Crystal & Symmetry & System & Theory & Remark & Result \\
\hline
W(CO)$_{5}$···HBr precursor complex on the gas-phase oxidative-addition pathway to WHBr(CO)$_{5}$ & - & singlet spin state & ωB97M-V//ωB97X-D3(BJ) & not checked against measurements & enthalpy at 298 K relative to the separated reactants -68.1 kJ/mol \\
Pt3Ge2 & Cmcm & - & HSE06 & not checked against measurements; the lattice has imaginary phonons at 295 K in one or more functionals & product ρλ of resistivity and mean free path (constant mean free path, along a) 9.08 ×10⁻¹⁶ Ω m²; product ρλ of resistivity and mean free path (constant mean free path, along b) 16.4 ×10⁻¹⁶ Ω m²; product ρλ of resistivity and mean free path (constant mean free path, along c) 16.7 ×10⁻¹⁶ Ω m²; product ρλ of resistivity and mean free path (constant mean free path, averaged over directions) 13.0 ×10⁻¹⁶ Ω m² \\
amorphous gallium zinc oxide with an atomic Ga:Zn ratio of 1:5 & - & Ga atom (bonded to 4 O; 3.31 Å from the defect) at interstitial H (charge -1; as H on metal; nearest metals Zn at 1.6 Å, Zn at 1.8 Å, Zn at 3.1 Å, Zn at 3.2 Å and Ga at 3.3 Å) & r2SCAN & such values missed their lab check; a learned potential made the glass; usually not the lowest form at this charge; the sign means little, as η is near 1 & quadrupole coupling C_Q of ⁷¹Ga 18.9 MHz; field-gradient asymmetry η 0.94 \\
zinc-blende InP & F-43m & interstitial Ni, charge +1, 1 unpaired electron, no free-carrier scattering & HSE06 (partly with r2SCAN force constants) + T-matrix and Boltzmann transport & the same calculation in r2SCAN missed its lab check on dopants that give free carriers; the defect's scattering is probably a little low; leaves out scattering by the defect's spin or reorientation; from a small supercell, whose images affect the defect strongly & lattice thermal conductivity at 300 K (1e17 defects/cm³) 71.2 W/(m K); lattice thermal conductivity at 300 K (1e18 defects/cm³) 67.5 W/(m K); lattice thermal conductivity at 300 K (1e19 defects/cm³) 51.0 W/(m K); lattice thermal conductivity at 300 K (1e20 defects/cm³) 26.4 W/(m K); lattice thermal conductivity at 300 K (1e21 defects/cm³) 12.3 W/(m K) \\
surface reaction Mo(NH)I$_{3}$(ads) → Mo(HI)NI$_{2}$(ads) on Mo/N-terminated β-Mo$_{2}$N(001) & - & - & harmonic transition-state theory on optB88-vdW//rev-vdW-DF2 & the same calculation in rev-vdW-DF2 missed its lab check on barriers; only an estimate, as no saddle converged & log10 of the backward rate constant in s⁻¹ (300 °C) 8.7 \\
single Pt atom adsorbed at the B step edge (triangular microfacet) of Co(0001) & - & - & transition-state theory on RPBE & the same calculation in r2SCAN+rVV10 missed its lab check on barriers; the adatom is metastable, as it's lower once it enters or rearranges the surface & rate per path of hopping on the terrace (25 °C) 1.6e+10 s⁻¹; rate per path of hopping on the terrace (100 °C) 4e+10 s⁻¹ \\
amorphous InGaZnO_x (In/Ga/Zn molar ratio 5/1/3) & - & In atom (bonded to 5 O; to 6 O without the defect; 2.35 Å from the defect) at an O vacancy (charge +2; the missing O was bonded to 2 In and 2 Zn; nearest metals Zn at 1.8 Å, Zn at 2.0 Å, In at 2.4 Å, In at 2.4 Å and Ga at 3.1 Å) & HSE06 on r2SCAN geometries & such values missed their lab check, which had only other elements; a learned potential made the glass; includes a lasting rearrangement of the glass & quadrupole coupling C_Q of ¹¹⁵In 238 MHz \\
polar orthorhombic (Pca21) HfO2 with Sc on 9.38% of the cation sites and P on 9.38% of the cation sites & - & stress-free, one quasi-random Hf26Sc3P3O64 cell, lowest unconstrained path found for polarization reversal in 32 formula units & r2SCAN+rVV10 & the saddle is unconfirmed & volume per cation site (at the transition state) 33.58 Å³; calculated band gap (at the transition state) 3.91 eV \\
Ge dangling bond with two Ge and one O back bonds near the Ge(001)/GeO$_{2}$ interface & - & 0.9 Å into the Ge from interface 1, total charge 0, reaction: among the atoms of Ge-H + HCl, a step that breaks Ge-H and O-H and forms Ge-Cl and H-H & HISS & one path at one site in one model; the products have a lower arrangement; not checked against measurements & energy of the final state relative to the neutral passivated site alone and HCl in the gas 1.81 eV \\
V_Ga close to the coherent Al$_{0.25}$Ga$_{0.75}$N/GaN(0001) heterointerface, Al$_{0.25}$Ga$_{0.75}$N strained to GaN & - & interface 1: Ga-polar GaN(0001) against Al$_{0.25}$Ga$_{0.75}$N, site 6.2 Å into GaN with 4 N neighbours & HISS & one site in one model; the same calculation in HSE06 missed its lab check & transition level above valence band of GaN (0/-1) 1.74 eV; transition level above valence band of GaN (-1/-2) 2.27 eV; transition level above valence band of GaN (-2/-3) 2.70 eV \\
amorphous indium gallium oxide with an atomic In:Ga ratio of 2:1 & - & nearest metal to an H on metal at an O vacancy holding one H (charge +1) & LAK on r2SCAN geometries & such values missed their lab check; a learned potential made the glass; some sites aren't minima in HSE06; some sites include a lasting rearrangement of the glass & size of the quadrupole coupling C_Q of ⁷¹Ga (mean over 14 sites where that is Ga) 15.7 MHz; size of the quadrupole coupling C_Q of ⁷¹Ga (lowest of 14 sites where that is Ga) 7.0 MHz; size of the quadrupole coupling C_Q of ⁷¹Ga (highest of 14 sites where that is Ga) 24.6 MHz; scatter (1σ) of the size of the quadrupole coupling C_Q of ⁷¹Ga (over 14 sites where that is Ga) 6.3 MHz; size of the quadrupole coupling C_Q of ⁷¹Ga (mean over the 7 sites where it's bonded to 3 O and 1 H) 19.8 MHz; size of the quadrupole coupling C_Q of ⁷¹Ga (mean over the 6 sites where it's bonded to 4 O and 1 H) 12.5 MHz \\
AlN & P63mc & interstitial O at the perfect basal screw dislocation, Burgers vector 1/3⟨11-20⟩, line along ⟨11-20⟩, core structure: shuffle set, in the middle of a six-membered ring, one defect per 12.4 Å of line & HSE06 on r2SCAN geometries & the same calculation in r2SCAN missed its lab check in Si; the core shifts or is rebuilt, so it depends on the defects' spacing & binding energy to the dislocation (positive if they attract, charge 0) 3.99 eV; binding energy to the dislocation (positive if they attract, charge +1) 3.95 eV; binding energy to the dislocation (positive if they attract, charge -2) 1.45 eV \\